Calculated properties

According to r²SCAN+rVV10, the etch step (*O)SiF3 + HF(g) + H2O(g) → *OH + H2O(g) + SiF4(g) (HF breaking the last Si-O back bond, with H2O as the proton's relay; once the site has reacted with 2 HF) on amorphous SiO2 surface with 4.1 fluorine atoms per square nanometer (scission of the 1.60 Å bond at the Si with starting bonds Si-F 1.56, 1.57, 1.57 Å and Si-O 1.60 Å, in-plane cell area 1.45 nm²) (remark: one patch of a glass that a learned potential made; one site of one small amorphous model; the surface is metastable, as it has a lower form) has a bond length d_O–H in the product for the bond formed in the reaction of 0.97 Å.